compound  symmetry  system  functional  remark  specific surface energy [J/m^2]
monoclinic AuAsTe  C2/m, No. 12  (001) surface, film thickness 13.1 Å  HSE  doubtful: it includes the strain energy of another functional's geometry  0.0
Sr4CaZn  P4/mmm  (101) surface, 11.5 Å film  WC  doubtful: it includes the strain energy of another functional's geometry  0.6
tetragonal Sn4GeTe5  I4, No. 79  (100) surface, film thickness 14.7 Å  PET-OMat-S (machine-learned potential)  -  0.2
monoclinic Sr2SiF8  C2/m, No. 12  (001) surface, film thickness 13.1 Å  GGA-PBEsol  -  0.5
rhombohedral CoPt2Cu2  R-3m, No. 166  (10-11) surface, film thickness 9.2 Å  r²SCAN  -  1.9
monoclinic LaPd2Sn2  C2/m, No. 12  (010) surface, film thickness 13.6 Å  r2SCAN+SOC  doubtful: it includes the strain energy of another functional's geometry  1.2
rhombohedral HgInPSe  R3m, No. 160  (11-20) surface, film thickness 12.6 Å  WC  doubtful: it includes the strain energy of another functional's geometry  0.5
AuSnSb2  Cmmm  (100) surface, 8.8 Å film  LDA  doubtful: it includes the strain energy of another functional's geometry  0.7
monoclinic IrNiO4  P2/c, No. 13  (001) surface, film thickness 10.0 Å  LDA  doubtful: it includes the strain energy of another functional's geometry  1.9
rhombohedral Sc4IrCu2Zn  R-3m, No. 166  (10-10) surface, film thickness 6.6 Å  N12  doubtful: it includes the strain energy of another functional's geometry  1.7
triclinic VGa2Al8  P-1, No. 2  (001) surface, film thickness 6.9 Å  r²SCAN  doubtful: it includes the strain energy of another functional's geometry  0.9
tetragonal ScAuAg  P4/nmm, No. 129  (100) surface, film thickness 5.3 Å  HSE  doubtful: it includes the strain energy of another functional's geometry  1.6
rhombohedral InGaNAs  R3m, No. 160  (11-20) surface, film thickness 9.3 Å  HSE  doubtful: it includes the strain energy of another functional's geometry  0.1
cubic Na3NbSe4  I-43m, No. 217  (001) surface, film thickness 11.0 Å  AM05  doubtful: it includes the strain energy of another functional's geometry  0.2
rhombohedral Ca2AuO2Br  R-3m, No. 166  (11-20) surface, film thickness 3.8 Å  HSE  -  0.6
rhombohedral SrPdGa2  R-3m, No. 166  (11-20) surface, film thickness 8.6 Å  GGA-PBEsol  -  1.0
NbPd7  I4/mmm  (100) surface, 7.8 Å film  r2SCAN+SOC  doubtful: it includes the strain energy of another functional's geometry  1.9
trigonal CsMgTlCl6  P312, No. 149  (11-20) surface, film thickness 9.9 Å  r²SCAN  -  0.2
tetragonal AgInSn2  P4/mmm, No. 123  (110) surface, film thickness 4.7 Å  HSE  doubtful: it includes the strain energy of another functional's geometry  0.5
ScTi2Ga4  I4/mmm  (101) surface, 16.6 Å film  LDA  doubtful: it includes the strain energy of another functional's geometry  1.7
rutile MgF2  P4_2/mnm, No. 136  (100) surface, film thickness 13.9 Å  GGA-PBEsol  -  0.7
orthorhombic FePd3Cu  Cmcm, No. 63  (001) surface, film thickness 7.7 Å  HSE  doubtful: it includes the strain energy of another functional's geometry  1.6
MgZn2Se3  I-4m2  (100) surface, 6.1 Å film  HSE03  doubtful: it includes the strain energy of another functional's geometry  0.4
alpha-B  R-3m, No. 166  (10-11) surface, film thickness 12.0 Å  r2SCAN+D3(BJ)  doubtful: it includes the strain energy of another functional's geometry  2.7
hexagonal Mg6MnGa2  P-62m, No. 189  (10-10) surface, film thickness 6.9 Å  SevenNet-0 (machine-learned potential)  not the ground state  0.6
TiNb2Ru3  P-3m1  (10-10) surface, 15.2 Å film  r²SCAN  doubtful: the cells may differ in a second way, such as a distortion that only some of them made, so their differences needn't come from the stated change  2.3
orthorhombic CsBr3  Pnma, No. 62  (010) surface, film thickness 9.8 Å  SevenNet-0 (machine-learned potential)  -  0.0
rhombohedral RhCo2NiAl4  R-3m, No. 166  (10-10) surface, film thickness 3.5 Å  PET-OMat-S (machine-learned potential)  -  2.2
tetragonal Fe3Co2  I4/mmm, No. 139  (001) surface, film thickness 14.1 Å  EAM (force field)  -  1.8
avogadrite (KBF4)  Pnma, No. 62  (100) surface, film thickness 8.6 Å  PET-MAD-S 1.6+D3(BJ) (machine-learned potential)  -  0.3
orthorhombic YNiAl3  Pnma, No. 62  (010) surface, film thickness 6.0 Å  MACE-MPA-0 (machine-learned potential)  -  1.3
orthorhombic La2Rh2Pd  Immm, No. 71  (100) surface, film thickness 6.9 Å  r2SCAN+SOC  doubtful: it includes the strain energy of another functional's geometry  1.2